Zr₂CoAl₈ [P4/mmm] was studied in SCAN, where its density of states within about 0.4 eV of the Fermi energy equals 0.352 states/eV per atom.
BaAl₂S₄ [I422] was studied in SG4, where its compression modulus equals 35 GPa.
Within optPBE-vdW, PdPtIn₂ [Immm] is found to have a density of states within about 0.4 eV of the Fermi energy of 0.382 states/eV per atom.
Y₂IrNi₃ [R3̄m] was studied in TM, where its density of states within about 0.2 eV of the Fermi energy equals 0.913 states/eV per atom.
Mg₃Ni₄Pd₂Sb₃ [Imm2] was studied in GAM, where its density of states within about 0.4 eV of the Fermi energy equals 0.435 states/eV per atom and its enthalpy of mixing ΔH_mix from the Fm3̄m end members MgPd₂Sb and MgNi₂Sb equals 30.96 meV per atom.
Within HSE03+SOC, CsAgZnSe2 [I-4m2] is found to have a calculated VBM–CBM gap of 1.36 eV.
CaIn2PbBr6 [R3] was studied in r2SCAN+SOC, where its directionally averaged hole effective mass (harmonic mean) equals 2.526 m0.
Cd₂HgZnSe₃S [Pmm2] (-1.2% biaxial strain in the (001) plane) was studied in Stillinger-Weber (force field), where its elastic strain energy equals 2.172 meV per atom and its average of the two in-plane principal stresses (tension taken as positive) equals -1.149 GPa.